Calculations on SnPb2SSe2 (P-3m1) with MACE-MPA-0 (machine-learned potential) yield a ΔH$_f$ of -0.52 eV per atom.
Calculations on MoCu$_2$ (#166) with BEEF-vdW yield a ΔH$_f$ of 0.27 eV per atom.